DFT results

We ran AM05 on the Ba2Pt3(110) surface (Cmce) (4.9 Å thick layer) (remark: doubtful: it includes the strain energy of another functional's geometry) and found that its surface energy σ is 1.15 J m-2.
We ran r2SCAN on InGa5PAs5 (Cm) and found that its harmonic average of the effective mass of holes over crystal directions is 0.122 m_e.
We ran r2SCAN on F_i^0 in ordered Ga0.4Al0.6As0.8Sb0.2 (Imm2) (30-atom supercell) and found that its max. displacement of host atoms is 0.408 Å.
When In substituting for Ge in YPt2Ge (Pnma) (1 in 8) is calculated with r2SCAN, the ΔE_sub is 0.61 eV.
We ran PBEsol+SOC on a (001)-oriented film of Ta2Rh2In (≈8-Å-thick layer with the outermost Ta substituted by V, indices in the ordered crystal's lattice basis) and found that its density of states within about 0.2 eV of the Fermi energy is 1.488 states/eV per atom, its largest local magnetic moment (spin contribution) is 1.870 μB and its largest orbital moment magnitude on any atom is 0.018 μB.
When the Ir7Rh2(11-20) surface (P-31m) (4.7 Å thick layer) is calculated with PBEsol, the work function φ is 5.36 eV.
We ran HSEsol on Rb4Na2BiAs (C2/m) and found that its theoretical electronic band gap is 0.42 eV.
We ran PBEsol on the ordered Sn0.2Ge0.8S0.6Te0.4(11-20) surface (R3m) (4.0 Å thick layer) and found that its average nearest-neighbor distance is 2.514 Å, its slab thickness d between the centres of the outermost atoms is 2.285 Å and its shortest interatomic distance d_min is 2.408 Å.